{"compound": "rock-salt RbBr", "space_group": "Fm-3m", "system": "neutral H interstitial, 32-atom cell, Br-rich", "method": "PET-OMat-S (machine-learned potential)", "formation energy [eV]": 2.15}